At the r2SCAN level, ReRh2 (space group Cmcm) (at 5 GPa) shows a mean atomic volume of 13.7 Å³ per atom. At the LDA level, 1T-SnS2 (ε_biax = -1.5% in the (0001) plane) shows an E_strain of 4.904 meV per atom and an average in-plane stress (tensile positive) of -2.447 GPa. According to HSE06, Cd4SeO3 (space group Cm) has a computed bandgap energy of 0.57 eV. At the r2SCAN level, In3GaPAs3 (space group R3m) shows a lowest optical-branch frequency at the BZ center (negative for an imaginary mode) of 38.51 1/cm. At the r2SCAN+D3(BJ) level, Hf2ZrSeTe5 (space group P3m1) (at 8 GPa) shows a dilatation ΔV/V of -16.01 %. At the DD-r2SCANH level, CdN6 (space group C2) (at 5 GPa) shows a computed bandgap energy of 3.84 eV. According to r2SCAN, ordered Ge0.125Si0.875 (space group P-4m2) has a mean atomic volume of 20.4 Å³ per atom. According to r2SCAN, ScRh5 (space group Cmmm) has a ρ_calc of 10.69 g/cm³, a mean NN distance of 2.683 Å and an average distance d_avg from Sc to the 12 nearest atoms of 2.763 Å. At the PBEsol level, Fr2Na3Br5 (space group C2/m) shows a bulk modulus B of 16 GPa. According to PBEsol, Ba2ZrPbO6 (space group Fm-3m) (+1% uniaxial strain along [111], other dimensions held) has a lowest optical-branch frequency at the BZ center (negative for an imaginary mode) of -102.1 1/cm, a one-third of the trace of the high-frequency dielectric tensor of 5.251, a polarization-averaged long-wavelength refractive index of 2.292 and a birefringence (ne − no) of 0.008. According to HSE06, Ni3Sn (space group P63/mmc) (-2.4% uniaxial strain along [1-100]) has a lowest optical-branch frequency at the BZ center (negative for an imaginary mode) of 101.3 1/cm. At the r2SCAN+rVV10 level, AgNi2AlO4 (space group I-42m) (ε_biax = -1.2% in the (110) plane) shows a mean atomic volume of 11.7 Å³ per atom.